{"formula": "amorphous Zr2Al2O7", "case": "reaction Al-O + NH3 → Al-NH2 + H-O of one molecule with one Al-O bond, at one 1.83 Å bond picked for a low transition state, with the attacked Al bonded to 5 O, and the leaving O to 2 Al and 1 Zr at angles of 111° and 127° to the bond, with the molecule beside it, before it reacts", "xc": "r2SCAN+rVV10", "remark": "a learned potential made the glass", "QTAIM charge of the attacked Al center [e]": 2.51, "net Bader charge on the departing O [e]": -1.52, "Bader effective charge of the N atom originating from the molecule [e]": -1.41, "AIM charge on the hydrogen atom being transferred [e]": 0.44}
{"formula": "amorphous Al2O3 network", "case": "reaction Al-O + CH3OH → Al-OCH3 + H-O of one molecule with one Al-O bond, post-reaction structure, one 1.73 Å bond selected for a low transition state, 4 O on the attacked Al, 3 Al on the leaving O, angles to that bond at O of 127° and 134°", "xc": "r2SCAN+rVV10", "remark": "a learned potential made the glass; other bonds change too; the attacked bond doesn't fully break", "QTAIM charge of the attacked Al center [e]": 2.51, "net Bader charge on the departing O [e]": -1.48, "Bader effective charge of the O atom originating from the molecule [e]": -1.35, "AIM charge on the hydrogen atom being transferred [e]": 0.62}
{"formula": "amorphous AlN network", "case": "reaction Al-N + H2O → Al-OH + H-N of one molecule with one Al-N bond, at one 2.04 Å bond picked for a low transition state, with the attacked Al bonded to 4 N, and the leaving N to 4 Al at angles of 87°, 114° and 116° to the bond, with the molecule beside it, before it reacts", "xc": "r2SCAN+rVV10", "remark": "a learned potential made the glass", "QTAIM charge of the attacked Al center [e]": 2.43, "net Bader charge on the departing N [e]": -2.37, "Bader effective charge of the O atom originating from the molecule [e]": -1.45, "AIM charge on the hydrogen atom being transferred [e]": 0.63}
{"formula": "amorphous HfAl2O5 network", "case": "reaction Al-O + H2O → Al-OH + H-O of one molecule with one Al-O bond, at one 1.77 Å bond picked as typical, with the attacked Al bonded to 4 O, and the leaving O to 2 Al and 1 Hf at angles of 113° and 142° to the bond, at the transition state", "xc": "r2SCAN+rVV10", "remark": "a learned potential made the glass; other bonds change too; the attacked bond doesn't fully break; a higher saddle may lie on the way", "QTAIM charge of the attacked Al center [e]": 2.48, "net Bader charge on the departing O [e]": -1.52, "Bader effective charge of the O atom originating from the molecule [e]": -1.46, "AIM charge on the hydrogen atom being transferred [e]": 0.64}
{"formula": "amorphous Al2SiO5", "case": "reaction Al-O + HF → Al-F + H-O of one molecule with one Al-O bond, at one 1.8 Å bond picked as typical, with the attacked Al bonded to 4 O, and the leaving O to 1 Si and 2 Al at angles of 92° and 138° to the bond, with the molecule beside it, before it reacts", "xc": "r2SCAN+rVV10", "remark": "a learned potential made the glass; other bonds change too", "QTAIM charge of the attacked Al center [e]": 2.50, "net Bader charge on the departing O [e]": -1.66, "Bader effective charge of the F atom originating from the molecule [e]": -0.83, "AIM charge on the hydrogen atom being transferred [e]": 0.72}